Ca3Ni2Zn2P4 in P-3m1; r²SCAN (remark: the magnetic order is undecided); net moment: 0.05 μB per atom
chrysoberyl-type BeCr2O4, temperature: 300; Boltzmann equation in PBEsol (remark: without scattering by spins); mean lattice thermal conductivity at 300 K by the Boltzmann equation in PBEsol: 34.25 W/(m K); lattice thermal conductivity in its worst direction at 300 K by the Boltzmann equation in PBEsol: 31.42 W/(m K); ratio of the best direction's lattice thermal conductivity to the worst's at 300 K by the Boltzmann equation in PBEsol: 1.24
ordered GaSe0.75S0.25 in P63mc; strained cells' stresses (r2SCAN+rVV10); longitudinal modulus, as AMSET was given it: 60 GPa
Mg2Cd3Se5 in Cmc21, temperature: 300; r2SCAN+rVV10; lattice thermal conductivity along c at 300 K by the Boltzmann equation in r2SCAN: 3.66 W/(m K)
AlCrO3 in R-3, temperature: 300; HSE (remark: without scattering by spins); lattice thermal conductivity in its best direction at 300 K by the Boltzmann equation in HSE06: 33.49 W/(m K); mean lattice thermal conductivity with one isotope of each element at 300 K by the Boltzmann equation in HSE06: 32.57 W/(m K); lattice thermal conductivity along a at 300 K by the Boltzmann equation in HSE06: 31.79 W/(m K); lattice thermal conductivity along b at 300 K by the Boltzmann equation in HSE06: 31.79 W/(m K); lattice thermal conductivity along c at 300 K by the Boltzmann equation in HSE06: 33.49 W/(m K)
Gd2Os3Al in P63/mmc; GGA-PBEsol; mean spin polarisation of a current that phonons alone scatter: 19 %; largest spin polarisation along any direction of a current that phonons alone scatter: 21 %; size of the mean spin polarisation of a current that phonons alone scatter: 19 %; phonon-limited resistivity at 300 K along the best direction: 154.24 μΩ cm
Ag2BeSnS4 in I-42m; HSE06 with spin-orbit coupling where it matters, at 300 K; density-of-states mass of the holes in HSE06: 1.68 mₑ
Ag2HgGeTeSe3 in P1; HSE; calculated band gap: 1.07 eV
AgCuGa2Te2S2 in C2; Boltzmann equation in r2SCAN+rVV10; share of the lattice thermal conductivity that is tunnelling between modes at 300 K by the Boltzmann equation in r2SCAN: 8.90 %; ratio of the lattice thermal conductivity in r2SCAN with dispersion forces at 300 K in the best direction to that in the worst: 1.64; lattice thermal conductivity in r2SCAN with dispersion forces at 300 K in the worst direction: 0.96 W/(m K); mean width of the phonons, as a share of their frequency, in r2SCAN with dispersion forces at 300 K: 3.8 %; mean lattice thermal conductivity at 300 K by the Boltzmann equation in r2SCAN: 1.23 W/(m K)
Na2CuF4 in P21/c; r2SCAN+U; free path beyond which half of the heat is carried at 300 K by the Boltzmann equation in r2SCAN+U: 6.5 nm; share of the heat-carrying phonons' scattering that is by four-phonon collisions at 300 K by the Boltzmann equation in r2SCAN+U: 15.7 %
Nb2Cr2C3 in R-3m; r²SCAN; energy of formation: -0.34 eV per atom
Cr2UO6 in P-31m; r²SCAN; energy of formation: -2.81 eV per atom
Ag2CdSiTe4 in I-42m; AMSET without the carriers' screening of phonons (r2SCAN's bands fitted to HSE06's, with spin-orbit coupling); mobility of holes at 600 K by AMSET: 41 cm²/(V s); peak power factor with holes at 600 K by AMSET: 14.7 μW/(cm K²); Seebeck coefficient with 10¹⁹ holes per cm³ at 600 K by AMSET: 349 μV/K; peak figure of merit with holes at 600 K for an assumed lattice: 0.56; mobility of holes at 600 K by AMSET along the second-best axis: 42 cm²/(V s); rate at which polar phonons scatter holes in the pure crystal at 600 K: 68.8 per ps
AcAgOS in P4/nmm; r²SCAN; bulk modulus: 75 GPa
ZnB2C8N8 in P-3m1; r2SCAN+rVV10; bulk modulus: 22 GPa
Cu8As in I4/mmm; r2SCAN+rVV10, for the best-conducting or the mean polarisation; energy of the lowest plasmon for the best-conducting or the mean polarisation: 13.72 eV
U2Ir3Ga in P63/mmc; r²SCAN; density: 17.70 g/cm³; energy above competing phases: -36 meV/atom; cohesive energy: 6.61 eV/atom; states at Fermi level: 0.84 per eV per atom
K2MgGeTe4 (1 1 0) in I-42m; r2SCAN+rVV10; ionization potential: 3.50 eV
Cu2MgSnSe4 in I-4, bands: hse06, direction: fastest, kelvin: 300, field: 100, length: 50, height: 0.7; ensemble Monte Carlo (on r2SCAN's valleys corrected by HSE06, with an input set by hand) (remark: with an input chosen by hand); mean velocity of electrons over their first 50 nm at 100 kV/cm: 3.44 10⁷ cm/s; electron mobility along the field by Monte Carlo: 2000 cm²/(V s)
GaHf4N3 in P63/mmc; r²SCAN; plasma energy in r2SCAN: 3.30 eV; resistivity at 300 K of a square wire 8 nm wide in r2SCAN: 53.9 μΩ cm; phonon-limited resistivity at 77 K by Ziman's formula: 4.76 μΩ cm; Drude lifetime of the electrons at 300 K in r2SCAN: 12.2 fs; rise of the phonon-limited resistivity with temperature at 300 K in r2SCAN: 0.414 % per K; ratio of the highest to the lowest resistivity by direction in r2SCAN: 1.11
Zn2W3O8 in P63mc; r2SCAN+U; bulk modulus: 198 GPa
Ca3MoO6 in P21/c; r2SCAN+rVV10; density: 4.10 g/cm³; energy above competing phases: 0 meV/atom; cohesive energy: 5.95 eV/atom
Na2HgO2 in I4/mmm; the Bethe-Salpeter equation (on r2SCAN's bands); binding energy of the lowest singlet exciton by the Bethe-Salpeter equation: 0.897 eV; separation of the lowest singlet from the first that isn't dark: 808 meV
alpha-Li3BO3; r2SCAN+rVV10; net moment: 0.00 μB per atom